First-principles data

Formula	Space group	Theory	Result
CrV2O6	#2	r²SCAN+U	mean Bader charge on chromium atoms 1.94 e; mean Bader charge on vanadium atoms 2.25 e; mean Bader charge on oxygen atoms -1.07 e
BaEuI4	#15	r²SCAN+rVV10	mean Bader charge on barium atoms 1.52 e; mean Bader charge on europium atoms 1.48 e; mean Bader charge on iodine atoms -0.75 e
WNi8Pt3	#6	r2SCAN	mean Bader charge on tungsten atoms 0.90 e; mean Bader charge on nickel atoms 0.11 e; mean Bader charge on platinum atoms -0.60 e
Sc2Fe3Si	#166	r2SCAN	mean Bader charge on scandium atoms 1.45 e; mean Bader charge on iron atoms -0.64 e; mean Bader charge on silicon atoms -1.00 e
Ba2CuAlF9	P21	r²SCAN+U	mean Bader charge on barium atoms 1.76 e; mean Bader charge on copper atoms 1.43 e; mean Bader charge on aluminum atoms 2.63 e; mean Bader charge on fluorine atoms -0.84 e
CeSeS	#71	r2SCAN	mean Bader charge on cerium atoms 1.89 e; mean Bader charge on selenium atoms -0.73 e; mean Bader charge on sulfur atoms -1.16 e
MgMn8Si10O30	#1	r²SCAN+U	mean Bader charge on magnesium atoms 1.78 e; mean Bader charge on manganese atoms 1.66 e; mean Bader charge on silicon atoms 3.33 e; mean Bader charge on oxygen atoms -1.61 e
CoGaGe2	#63	r2SCAN	mean Bader charge on cobalt atoms -0.34 e; mean Bader charge on gallium atoms 0.41 e; mean Bader charge on germanium atoms -0.03 e
V2WGe6	#21	r2SCAN	mean Bader charge on vanadium atoms 0.96 e; mean Bader charge on tungsten atoms 0.35 e; mean Bader charge on germanium atoms -0.38 e
BaHgSiSe4	#40	r²SCAN+rVV10	mean Bader charge on barium atoms 1.50 e; mean Bader charge on mercury atoms 0.45 e; mean Bader charge on silicon atoms 2.24 e; mean Bader charge on selenium atoms -1.05 e
Ca2Au3Zn	#25	r2SCAN	mean Bader charge on calcium atoms 1.45 e; mean Bader charge on gold atoms -0.97 e; mean Bader charge on zinc atoms 0.01 e
Nb5VMo6	#71	r2SCAN	mean Bader charge on niobium atoms 0.56 e; mean Bader charge on vanadium atoms 0.68 e; mean Bader charge on molybdenum atoms -0.58 e
C12H16Fe2N4O2S2	#9	r²SCAN+rVV10	mean Bader charge on nitrogen atoms -1.56 e; mean Bader charge on hydrogen atoms 0.07 e; mean Bader charge on iron atoms 0.81 e; mean Bader charge on carbon atoms 0.55 e; mean Bader charge on oxygen atoms -1.24 e; mean Bader charge on sulfur atoms -0.33 e
C8H14N6S2Zn	#2	r²SCAN+rVV10	mean Bader charge on zinc atoms 1.07 e; mean Bader charge on carbon atoms 0.51 e; mean Bader charge on nitrogen atoms -0.97 e; mean Bader charge on hydrogen atoms 0.10 e; mean Bader charge on sulfur atoms -0.38 e
Y3Al4	#71	r2SCAN	mean Bader charge on yttrium atoms 1.37 e; mean Bader charge on aluminum atoms -1.03 e
Sc2Mg2Ni3	#166	r2SCAN	mean Bader charge on scandium atoms 1.44 e; mean Bader charge on magnesium atoms 1.42 e; mean Bader charge on nickel atoms -1.91 e
ZnInGaTe2Se2	#5	r²SCAN+rVV10	mean Bader charge on zinc atoms 0.69 e; mean Bader charge on indium atoms 0.97 e; mean Bader charge on gallium atoms 0.88 e; mean Bader charge on tellurium atoms -0.50 e; mean Bader charge on selenium atoms -0.77 e
K3NaTe2	#72	r²SCAN+rVV10	mean Bader charge on potassium atoms 0.77 e; mean Bader charge on sodium atoms 0.81 e; mean Bader charge on tellurium atoms -1.56 e
Sr2Cu5Al5	#47	r2SCAN	mean Bader charge on strontium atoms 1.30 e; mean Bader charge on copper atoms -1.06 e; mean Bader charge on aluminum atoms 0.54 e
Ba2NiMnClF7	#11	r²SCAN+U	mean Bader charge on barium atoms 1.73 e; mean Bader charge on nickel atoms 1.44 e; mean Bader charge on manganese atoms 1.62 e; mean Bader charge on chlorine atoms -0.76 e; mean Bader charge on fluorine atoms -0.82 e
CaY2Te3	#71	r²SCAN+rVV10	mean Bader charge on calcium atoms 1.40 e; mean Bader charge on yttrium atoms 1.66 e; mean Bader charge on tellurium atoms -1.57 e
BaSn2O3	#29	r²SCAN+rVV10	mean Bader charge on barium atoms 1.60 e; mean Bader charge on tin atoms 1.23 e; mean Bader charge on oxygen atoms -1.35 e
Hf4Rh3Zn	#139	r2SCAN	mean Bader charge on hafnium atoms 1.56 e; mean Bader charge on rhodium atoms -1.87 e; mean Bader charge on zinc atoms -0.62 e
Zr4AlC3	#194	r2SCAN	mean Bader charge on zirconium atoms 1.80 e; mean Bader charge on aluminum atoms -0.95 e; mean Bader charge on carbon atoms -2.08 e
C20H12Cl2N2Pd	P-1	r²SCAN+rVV10	mean Bader charge on nitrogen atoms -1.24 e; mean Bader charge on hydrogen atoms 0.09 e; mean Bader charge on palladium atoms 0.77 e; mean Bader charge on carbon atoms 0.09 e; mean Bader charge on chlorine atoms -0.58 e
Sr2ZnP2	Cmc21	r²SCAN+rVV10	mean Bader charge on strontium atoms 1.41 e; mean Bader charge on zinc atoms 0.43 e; mean Bader charge on phosphorus atoms -1.63 e
Au2Ge3	#194	r2SCAN	mean Bader charge on gold atoms -0.65 e; mean Bader charge on germanium atoms 0.43 e
Pb5SnBr12	#12	r²SCAN+rVV10	mean Bader charge on lead atoms 1.19 e; mean Bader charge on tin atoms 1.19 e; mean Bader charge on bromine atoms -0.60 e
VZn15	#187	r2SCAN	mean Bader charge on vanadium atoms 0.78 e; mean Bader charge on zinc atoms -0.05 e
Sc8P3OS3	#166	r2SCAN	mean Bader charge on scandium atoms 1.57 e; mean Bader charge on phosphorus atoms -2.03 e; mean Bader charge on oxygen atoms -1.55 e; mean Bader charge on sulfur atoms -1.65 e
SrCa2Pt9	#166	r2SCAN	mean Bader charge on strontium atoms 1.45 e; mean Bader charge on calcium atoms 1.43 e; mean Bader charge on platinum atoms -0.48 e
MgRuIn2	#63	r2SCAN	mean Bader charge on magnesium atoms 1.54 e; mean Bader charge on ruthenium atoms -1.44 e; mean Bader charge on indium atoms -0.05 e